We ran r2SCAN meta-GGA on Ga2Pd9Zr (space group P4/mmm) and found that its Zr 4d projected DOS at the Fermi level (states/eV per Zr atom) is 0.31, its Pd 4d projected DOS at the Fermi level (states/eV per Pd atom) is 0.55, its Ga 4s projected DOS at the Fermi level (states/eV per Ga atom) is 0.11 and its Ga 4p projected DOS at the Fermi level (states/eV per Ga atom) is 0.13.